Simulation summary

When a Be-on-Y substitution in yttrium aluminum garnet (YAG) is calculated with HSE06 (remark: the host's gap may be too narrow; not checked against measurements), the transition level above valence band (0/-1) is 1.31 eV and the transition level below conduction band (0/-1) is 4.98 eV.
We ran LDA on a rutile cell of 16 TiO2 formula units in which 1 In and 1 P occupy Ti sites (lowest arrangement found, stress-free, space group Cm, the ideal rutile cell's axes a ≤ b, single domain at 0 K and fixed strain) (remark: the same calculation in r2SCAN+rVV10 missed its lab check; the cell is polar, so this may be a frozen ferroelectric's response; undoped rutile TiO2 comes out much too soft) and found that its mean static permittivity is 150, its static permittivity along a is 156, its static permittivity along b is 156 and its static permittivity along c is 139.
We ran r2SCAN on a Ga atom (bonded to 4 O at 1.84 to 1.92 Å) in amorphous indium gallium oxide with an atomic In:Ga ratio of 1:2 (defect-free, quenched sample 3) (remark: such values missed their lab check; a learned potential made the glass) and found that its quadrupole coupling C_Q of ⁷¹Ga is -14.8 MHz and its field-gradient asymmetry η is 0.67.
When a Ga antisite on the As site next to a Ga antisite on the As site in zinc-blende gallium arsenide (charge 0, spin 1, about Cs symmetry, nucleus: Ga with 3 As at 2.44 to 2.52 Å and 1 Ga at 2.56 Å, 2.56 Å from the atom with the most spin, mean of 2 alike) is calculated with DD-PBE0 on HSE06 geometries (remark: the ground state is unsure; the isotropic part lacks core polarization), the isotropic ⁶⁹Ga hyperfine coupling a is 20.3 MHz and the axial ⁶⁹Ga hyperfine coupling b (A∥ = a + 2b) is 3.68 MHz.
We ran r2SCAN-D4//ωB97X-D3(BJ) on the product-side complex on the gas-phase ligand-exchange pathway from Nb(C2H5)F4 + Zn(C2H5)2 to Nb(C2H5)2F3 + Zn(C2H5)F (singlet) (remark: not checked against measurements) and found that its enthalpy at 298 K relative to the separated reactants is -35.5 kJ/mol.
We ran r2SCAN on a Zn atom (bonded to 5 O; 2.48 Å from the defect) at two interstitial H from a split H2 (charge 0; as one H on metal and a hydroxyl; the metals nearest to either H are Zn at 1.6 Å, Zn at 2.4 Å, Zn at 2.4 Å, Zn at 2.5 Å and In at 2.6 Å) in amorphous indium zinc oxide with an atomic In:Zn ratio of 1:2 (remark: such values missed their lab check; a learned potential made the glass) and found that its quadrupole coupling C_Q of ⁶⁷Zn is 22.0 MHz and its field-gradient asymmetry η is 0.60.
When an Al atom (in C2H6Al; bonded to 2 C, and to 2 O of the surface) of the adsorbed product of the step O-H* + AlMe3 → O-AlMe2* + CH4 on wurtzite ZnO(10-10) hydroxylated to 3.0 terminal and 3.0 bridging OH plus 3.0 adsorbed H2O per nm² (coverage 0.75 per nm²) is calculated with PBEsol ΔSCF on r2SCAN+rVV10 geometries (remark: not checked against measurements; the product may have lower forms), the core-level Al 2p3/2 binding-energy shift (relative to Al bonded to 3 C in gaseous AlMe3) is -1.87 eV.
We ran optB88-vdW//rev-vdW-DF2 on the reaction MoO2(acac)2* → MoO(acac)2* + O* on Mo(110) precovered with 4.6 O per nm² (1.75 nm² cell, acac: acetylacetonate) (remark: the same calculation in rev-vdW-DF2 missed its lab check on clean surfaces' barriers; the barrier may be too high, as the path starts above the reactants' lowest state; the saddle has no imaginary mode on a rigid slab) and found that its activation barrier from the adsorbed reactant is 0.51 eV and its energy of the transition state relative to the gas-phase reactant is -4.97 eV.
We ran r2SCAN on InAlP2 (P-4m2) with Zn on 12.5% of the In sites (1.4×10²¹ cm⁻³) (ordered alloy, periodic array of neutral dopants, at the undoped r2SCAN lattice, site symmetry -42m) (remark: not checked against measurements) and found that its mean nearest-neighbor distance of Zn is 2.400 Å, its displacement of Zn from the lattice site is 0.00 Å and its mean nearest-neighbor distance of the replaced atom in the undoped host is 2.538 Å.
We ran HSE06 on a Mg-on-Hf substitution next to a W-on-Hf substitution in monoclinic hafnium oxide in P2_1/c (charge -1, spin 1/2, about C1 symmetry, nucleus: Hf with 7 O at 2.04 to 2.23 Å, 3.42 Å from the atom with the most spin) and found that its net spin on the atom (in its Voronoi cell) is 0.004 electrons, its net s spin on the atom (in its PAW sphere) is 0.001 electrons and its net d spin on the atom (in its PAW sphere) is 0.003 electrons.
We ran HISS on an O vacancy with added NH near the interface of Al2O3 on Al0.25Ga0.75N(0001) (0.8 Å into the amorphous Al2O3 from interface 1, the Ga face, (0001), of Al0.25Ga0.75N against Al2O3) (remark: one site in one model; a metastable level in HSE06; the glass itself may hold the carrier; the same calculation in HSE06 missed its lab check) and found that its transition level above valence band of Al0.25Ga0.75N (+1/0) is 0.62 eV.
When a Si dangling bond (backed by two Si and one Ge) with added F near the interface of nitrided SiO2 on Si0.75Ge0.25(110) strained to Si (0.7 Å into the Si0.75Ge0.25 from interface 1) is calculated with HSE06 (remark: one site in one model; shallow levels aren't counted; a lower structure may be missing), the stable charge across the gap of Si0.75Ge0.25 is 0.00 e.
When Cr in an interstitial position in dysprosium oxide in Ia-3 is calculated with DD-RSH-CAM (remark: a lower state may be missing; a further charge may be stable; this method missed its lab check), the highest stable charge is 4 e and the lowest stable charge is 0.00 e.
We ran r2SCAN+rVV10//rev-vdW-DF2 on the breakup of surface-bound CH3OH into adsorbed CH3 and OH fragments on the (111) face of iridium already carrying 2.9 CH2CHCH2 per square nanometer (1.03 nm² cell) (remark: the same calculation in rev-vdW-DF2 missed its lab check on clean surfaces' barriers; the program warned about an electronic state; a lower path, on which other bonds change too, may exist; it binds differently on the clean surface) and found that its energy of the transition state less that on the clean surface, both relative to the gas is -0.07 eV.
We ran HSE06 on polar orthorhombic HfO2 (space group Pca2_1) with 6.25% of the cations replaced by Mg and 6.25% by W (stress-free, one quasi-random Hf28Mg2W2O64 cell) and found that its mean static permittivity (at fixed strain) is 22.2, its static permittivity along the long axis a (at fixed strain) is 19.0, its static permittivity along b (at fixed strain) is 24.1 and its static permittivity along the polar axis c (at fixed strain) is 23.5.
We ran RPBE ΔSCF on r2SCAN+rVV10 geometries on a Cl atom (bonded to 3 Au of the surface) of the adsorbed product of the step TiCl4 → TiCl3* + Cl* on pristine Au(111) (coverage 0.86 per nm²) (remark: not checked against measurements; the real surface's full reconstruction is left out; the product may have lower forms) and found that its core-level Cl 2p3/2 binding-energy shift (relative to Cl bonded to Ti in gaseous TiCl4, after adding the adsorbate-free surface's work function) is -3.43 eV.
When the gas-phase silylation TaH3Cp2 + Si2H6 → TaH2(SiH3)Cp2 + SiH4 is calculated with transition-state theory with Eckart tunneling on ωB97M-V//ωB97X-D3(BJ) (remark: not checked against measurements), the log10 of the reaction probability per collision (100 °C, high-pressure limit) is -31.4, the log10 of the reaction probability per collision (200 °C, high-pressure limit) is -25.9, the log10 of the reaction probability per collision (300 °C, high-pressure limit) is -22.3 and the log10 of the reaction probability per collision (400 °C, high-pressure limit) is -19.8.
When the reaction Ta-N + H2 → Ta-H + H-N of one molecule with one Ta-N bond in Ta3N5 in non-crystalline form (at the bond with the lowest transition state found) is calculated with r2SCAN on r2SCAN+rVV10 geometries (remark: barely checked against measurements; a learned potential made the glass; probably about 0.2 eV too low, to judge by coupled cluster on molecules; the search is unsure in glasses with a metal; the attacked bond doesn't fully break), the activation barrier (from the molecule's lowest state beside the bond) is 0.25 eV.
When an O atom (neighbours Ga at 1.88 Å (which has 4 O), Zn at 1.97 Å (4 O), In at 2.05 Å (5 O); 2.72 Å from the defect) at an O vacancy (charge 0; the missing O was bonded to 1 In and 2 Ga; nearest metals Ga at 1.5 Å, In at 1.9 Å, Ga at 2.2 Å, Ga at 3.4 Å and Ga at 3.5 Å) in In-Ga-Zn oxide (amorphous, 3:2:1 metal atomic ratio) is calculated with LAK on r2SCAN geometries (remark: such values missed their lab check; a learned potential made the glass), the quadrupole coupling C_Q of ¹⁷O is -4.17 MHz and the field-gradient asymmetry η is 0.77.
When polar o-Hf0.5Zr0.5O2 with 3.12% of the cations replaced by Sr and 1.56% of the O sites left vacant as compensation ((001) film at -1% biaxial strain, one quasi-random Zr16Hf15SrO63 cell, uniform polarization reversal through the tetragonal structure) is calculated with r2SCAN (remark: the same calculation in r2SCAN+rVV10 missed its lab check; real films switch at far lower fields), the intrinsic coercive field from the path's steepest slope (forward) is 12.9 MV/cm and the intrinsic coercive field from the path's steepest slope (backward) is 10.2 MV/cm.
When an extra Rh atom in amorphous Ga2O3 (charge +2, mean over cells) is calculated with r2SCAN (remark: not checked against measurements; a learned potential made the glass; may be too low, as a lower state was found), the barrier to migrate 10 Å from its lowest site is 3.32 eV.
We ran r2SCAN on F on N's site with added H near the interface of Al2O3 on GaN(0001) (6.2 Å into the GaN from interface 1, the Ga face, (0001), of GaN against Al2O3) (remark: one site in one model; one charge is only metastable; its depth differs with its charge; the same calculation in HSE06 missed its lab check) and found that its transition level above valence band of GaN (+2/+1) is -0.46 eV.
We ran optB88-vdW//rev-vdW-DF2 on SiH3N(CH3)2 adsorbed on Si-terminated TaSi2(10-12) precovered with 7.9 CH3O per nm² (1.53 nm² cell) (remark: the same calculation in rev-vdW-DF2 missed its lab check on clean surfaces; the surface itself rearranges; the layer rearranges into a lower form than its reference; an adsorbed state may be short-lived; it may split as it lands; the layer has a lower arrangement that the search missed; the search may have missed a lower arrangement of the layer; may include a further rebuilding of the surface; it binds differently on the clean surface) and found that its change in adsorption energy from the clean surface (positive if weaker) is 0.99 eV.
We ran DD-r2SCAN on P on Si's site in ZrSiO4 in I41/amd (net spin 1 μB at charge -2 and 0 μB at charge -3, in a metastable form at charge -2) (remark: it has rearranged away from the named sites; one charge is never the lowest (negative U)) and found that its transition level above valence band (-2/-3) is 5.76 eV and its transition level below conduction band (-2/-3) is 1.92 eV.
We ran ωB97M-V/C-PCM//B3LYP-D4 on the aqueous cleavage of the Si-As bond of SiH2(OH)-AsH2 (a cluster model of arsenic-doped silicon) by water (helped by H3PO4) (3 further explicit waters, etchant at 1 mol/L, direct path with no adduct) (remark: this method missed its lab check) and found that its Gibbs energy barrier at 25 °C (largest rise from the reactants or any minimum reached first) is 96.9 kJ/mol and its log10 of the Eyring rate per bond in s⁻¹ (25 °C, 1 mol/L of etchant) is -4.2.
When a Sb-on-Ga substitution in zinc-blende gallium phosphide (charge -1, spin 1/2, about C3v symmetry, nucleus: Sb with 3 P at 2.59 Å, part of the defect and with the most spin) is calculated with PBEsol on HSE06 geometries (remark: the isotropic part lacks core polarization; in a test radical the isotropic part was over 25% off the all-electron value), the isotropic ¹²¹Sb hyperfine coupling a is 2013 MHz and the axial ¹²¹Sb hyperfine coupling b (A∥ = a + 2b) is 200 MHz.
When adsorbed CH3C on Rh(100) is calculated with optB88-vdW//rev-vdW-DF2 (remark: the same calculation in rev-vdW-DF2 missed its lab check), the formation energy (against CH4(g) and H2(g)) is 0.83 eV.
When Si on Ga's site next to a vacancy of Ga in wurtzite GaN in P63mc (charge -2, C1 symmetry, local vibrational mode: the 2nd highest of 6 found about its light atoms, mostly of atoms other than the defect's Si) is calculated with HSE06 at r2SCAN's lattice (remark: the defect has a further local mode, which wasn't calculated; may lie within the host's longitudinal optical band), the harmonic wavenumber is 770 cm-1.
We ran LC-ωPBE-D3(BJ)/SMD//B3LYP-D4 on the cleavage of the Si–N bond of the silicon nitride cluster model Si(NH2)3-NH2 by H3PO4 in aqueous solution (no further explicit waters, etchant at 1 mol/L, an alternative to the lowest path found, associative path) (remark: this method missed its lab check; ωB97M-V's Si-N barriers are far below those from measured etch rates) and found that its Gibbs energy barrier at 25 °C (largest rise from the reactants or any minimum reached first) is 40.2 kJ/mol.
We ran rev-vdW-DF2 on Al(C2H5)2(EtCp) adsorbed on Al/Ru-terminated RuAl(110) (remark: an adsorbate's ring lies on the surface, and has nearly left its metal) and found that its shortest bond from adsorbate Al to surface Ru is 2.48 Å, its shortest bond from adsorbate Al to surface Al is 2.59 Å, its shortest bond from adsorbate C to surface Ru is 2.24 Å, its longest Al-C bond length within the adsorbate is 2.17 Å, its Al-H bond length within the adsorbate is 1.97 Å and its longest C-C bond length within the adsorbate is 1.53 Å.
We ran DD-RSH-CAM on a Rh-on-Zr substitution in ordered Hf0.5Zr0.5O2 in P2_1 (an ordered alloy) and found that its emission width at 300 K (hole capture at charge -2) is 0.78 eV.
We ran DD-PBE0 on HSE06 geometries on a vanadium-on-Ti substitution in rutile titanium dioxide in P4_2/mnm (charge 0, spin 1/2, about C2v symmetry, nucleus: V with 6 O at 1.73 to 2.16 Å, part of the defect and with the most spin) (remark: transition-metal guests' couplings missed their lab check; its structure isn't quite that of the measured centre; the orbital term is left out, and may be large) and found that its isotropic ⁵¹V hyperfine coupling a is -103 MHz and its axial ⁵¹V hyperfine coupling b (A∥ = a + 2b) is -104 MHz.